First-principles data

Q: What does r²SCAN give for an O atom (bonded to 1 Ga and 2 Zn; to 1 In, 1 Ga and 2 Zn without the defect; 2.79 Å from the defect) at interstitial H (charge -1; as H on metal; nearest metals Ga at 1.6 Å, Zn at 2.0 Å, Ga at 2.7 Å, Ga at 2.8 Å and Zn at 3.0 Å) in non-crystalline InGaZnO$_4$ formed by cooling at 3 kelvin per picosecond (remark: such values missed their lab check; a learned potential made the glass; usually not the lowest form at this charge)?
A: The NQCC C_Q for ¹⁷O is 3.51 MHz and the electric field gradient asymmetry parameter is 0.15.